Computed values

Calculations on a CuInP2S6-type monolayer of CuGaP2Se6 at the transition state of uniform reversal with its dipole like the polar form's (the polar form is taken with its dipole pointing up, in an applied vertical field D/ε0, positive upward, atoms held fixed) with r²SCAN+rVV10 (remark: not checked against measurements) yield an energy relative to its polar form at -2 V/nm of 75.98 meV per 10-atom cell, an energy relative to its polar form at -1 V/nm of 82.67 meV per 10-atom cell, an energy relative to its polar form at -0.4 V/nm of 86.74 meV per 10-atom cell, an energy relative to its polar form at 0 V/nm of 89.49 meV per 10-atom cell, an energy relative to its polar form at 0.4 V/nm of 92.26 meV per 10-atom cell and an energy relative to its polar form at 1 V/nm of 96.46 meV per 10-atom cell.